First-principles data

low-density amorphous InGaZnO<sub>4</sub> (4.75 g/cm³), O atom (bonded to 2 In and 1 Ga; 3.04 Å from the defect) at an O vacancy (charge 0; the missing O was bonded to 1 In, 1 Ga and 1 Zn; nearest metals Ga at 1.5 Å, In at 1.9 Å, Zn at 2.2 Å, Ga at 3.3 Å and Ga at 3.4 Å)
functional: r2SCAN
remark: not checked against measurements; a learned potential made the glass; with the core hole its sign may differ
initial-state O 1s core-level binding energy shift relative to the O average in the defect-free film: -0.34 eV
O 1s binding energy shift without final-state effects, relative to the same atom in the absence of the defect: -0.03 eV